Formula	Symmetry	Case	Method	Remark	Result
elementary step *Al(N(CH3)2) → *Al + *N(CH3)2 over Mo(111)	-	-	harmonic transition-state theory on optB88-vdW//rev-vdW-DF2	the same calculation in rev-vdW-DF2 missed its lab check on barriers	log10 k_fwd (s⁻¹) at 200 °C 9.3; log10 k_fwd (s⁻¹) at 300 °C 10.0; log10 k_fwd (s⁻¹) at 400 °C 10.5; log10 kb (s⁻¹ per site, unit coverages) at 300 °C 9.2
cyclo[C(C(CH)(CH3))CHCHC(CH2)CHCH] adsorbate on the (10-11) surface of ruthenium	-	-	rev-vdW-DF2	-	shortest adsorbate-to-substrate C–Ru bond distance 2.04 Å; longest C–C bond in the adsorbed species 1.52 Å
aluminum-doped wurtzite Ga0.75Sc0.25N (16.7% of cation sites)	-	stress-free, one Ga28Sc12Al8N48 SQS, most favourable unconstrained ferroelectric reversal path identified in a cell of 48 f.u.	r²SCAN	not checked against measurements	polarisation switching barrier 85.5 meV per formula unit
the gas-phase dissociation HfCl(OH)2 → Hf(OH)2 + Cl	-	-	CCSD(T)//ωB97X-D3(BJ)	not checked against measurements	BDE(0 K) 4.98 eV
B4C	Cm, no. 8	chromium in an interstitial position	DD-RSH-CAM	a lower state may be missing; less sure for a partly filled d or f shell; this method missed its lab check	(2+/+) thermodynamic transition level above the valence band edge 1.34 eV; (2+/+) thermodynamic transition level below the conduction band edge 2.68 eV; (+/-) thermodynamic transition level above the valence band edge 2.73 eV; (+/-) thermodynamic transition level below the conduction band edge 1.28 eV
amorphous InGaZnO4 (cooled at 270 K/ps)	-	O atom (bonded to 2 Ga and 1 Zn; 3.87 Å from the defect) at an O vacancy (charge +2; the missing O was bonded to 1 In, 1 Ga and 2 Zn; nearest metals Ga at 2.2 Å, In at 2.4 Å, Zn at 2.7 Å, Zn at 2.9 Å and Ga at 3.3 Å)	HSE06 on r²SCAN geometries	such values missed their lab check; a learned potential made the glass	C_Q (e²qQ/h) of ¹⁷O 4.58 MHz
MoO2 adsorbed on Mo/Si-terminated tetragonal MoSi2(110)	-	-	detailed balance with unit sticking on optB88-vdW//rev-vdW-DF2	the same calculation in rev-vdW-DF2 missed its lab check on binding energies	log10(k_des/s⁻¹) at 200 °C -39.1; log10(k_des/s⁻¹) at 300 °C -29.1; log10(k_des/s⁻¹) at 400 °C -22.2
amorphous oxide with a metal composition of In:Ga:Zn = 4:1:1	-	O atom (bonded to 3 In; 3.55 Å from the defect) at an O vacancy (charge 0; the missing O was bonded to 3 In and 1 Zn; nearest metals In at 1.9 Å, In at 2.0 Å, In at 2.4 Å, Zn at 2.7 Å and Ga at 3.6 Å)	r²SCAN	not checked against measurements; a learned potential made the glass; it may ionize in a larger cell; with the core hole its sign may differ	O 1s BE shift (initial state only) vs. mean O BE of the defect-free film -0.04 eV; initial-state O 1s core-level binding energy shift relative to the same atom in the defect-free structure -0.04 eV